{"compound": "MgBeCd4Se2Te4", "space_group": "C2", "method": "HSE06", "remark": "doubtful: it includes the strain energy of another functional's geometry", "energy of mixing from BeCd2SeTe2 and MgCd2SeTe2 in the Imm2 structure [meV/atom]": -10.92}